[r2SCAN+SOC] PoSe3 in Im-3m, No. 229, (001) in-plane biaxial strain of +1.5%: calculated energy band gap = 0.00 eV
[r2SCAN meta-GGA] Ba2MgBi2 in Cmc21, -1.6% uniaxial strain along [010]: volume = 40.2 A^3/atom